DFT results

## bare W(110) surface, full inhibitor layer of trimethylamine (bound by NMe3 → C3H8N* + ½ H2), 1.48 nm² periodic slab, molecular surface concentration 3.4 nm⁻²
rev-vdW-DF2//r2SCAN+rVV10 results
remark: r2SCAN+rVV10 missed its lab check on layers' densities and losses; its electronic state is in doubt
mean reaction energy per molecule: -0.92 eV
reaction energy of putting back the most weakly held molecule: -0.50 eV

## hydroxylated SiO₂(101) in the α-cristobalite phase with 4.9 single (Q³) silanol sites per nm², full inhibitor layer of (dimethylamino)trimethylsilane (bound by SiMe3(NMe2) + H* → SiC3H9* + C2H7N), 1.63 nm² periodic slab, molecular surface concentration 2.5 nm⁻²
HSE06-D3(BJ)//r2SCAN+rVV10 results
remark: r2SCAN+rVV10 missed its lab check on layers' densities and losses
mean reaction energy per molecule: -1.06 eV
reaction energy of putting back the most weakly held molecule: -1.02 eV

## amorphous Al₂O₃ with 7.2 OH/nm², full inhibitor layer of HCOOH (bound by HCOOH + OH* → CHO2* + H2O), 1.11 nm² periodic slab, molecular surface concentration 4.5 nm⁻²
rev-vdW-DF2//r2SCAN+rVV10 results
remark: r2SCAN+rVV10 missed its lab check on layers' densities and losses; one patch of a glass that a learned potential made; sensitive to the site; the slab has a lower form
mean reaction energy per molecule: -0.32 eV
reaction energy of putting back the most weakly held molecule: 0.05 eV

## bare Ru(0001) surface, full inhibitor layer of p-toluidine (bound by toluidine → C7H8N* + ½ H2), 1.57 nm² periodic slab, molecular surface concentration 1.9 nm⁻²
r2SCAN+rVV10 results
remark: this method missed its lab check on layers' densities and losses
mean reaction energy per molecule: -2.86 eV
reaction energy of putting back the most weakly held molecule: -2.76 eV

## bare Mo(110) surface, full inhibitor layer of 1,3-diisopropylimidazol-2-ylidene (bound by IiPr → C9H15N2* + ½ H2), 1.54 nm² periodic slab, molecular surface concentration 2.0 nm⁻²
optB88-vdW//r2SCAN+rVV10 results
remark: r2SCAN+rVV10 missed its lab check on layers' densities and losses
mean reaction energy per molecule: -2.61 eV
reaction energy of putting back the most weakly held molecule: -2.11 eV

## amorphous HfO₂ with 6.7 OH/nm², full inhibitor layer of methoxytrimethylsilane (bound by SiMe3(OMe) + H* → SiC3H9* + CH4O), 1.19 nm² periodic slab, molecular surface concentration 2.5 nm⁻²
r2SCAN+rVV10 results
remark: this method missed its lab check on layers' densities and losses; one patch of a glass that a learned potential made
mean reaction energy per molecule: -0.36 eV
reaction energy of putting back the most weakly held molecule: -0.21 eV